Calculated properties

crystal & symmetry & case & method & remark & energy of CH4's fragments side by side in r2SCAN [eV] \\
\hline
Ga$_{2}$Cu$_{9}$IrNi$_{4}$ & Cmmm, No. 65 & (0 4 1) surface plane & DFT-r2SCAN & on (041), C next to Ir, H to Cu and Ir & -0.22 \\
HfNa$_{8}$O$_{6}$ & R$\bar{3}$, No. 148 & (0001) surface plane & DFT-r2SCAN & on (0001), C next to Na, H to O & 0.16 \\
YHf2 & P6/mmm & (10-11) surface & DFT-r2SCAN & on (10−11), next to Hf and Y & -1.46 \\
NbTaSi & Pnma, No. 62 & (2 1 0) surface plane & DFT-r2SCAN & on (210), next to Nb and Ta & -1.41 \\
TiSi39C40 & Pm & (010) surface & DFT-r2SCAN & on the TiSi3C4 side of (010), C next to Ti, H to C & -0.65 \\
ErPdCu4 & F-43m, cubic & (111) facet & DFT-r2SCAN & on the Pd side of (111), nearest to Cu & -0.12 \\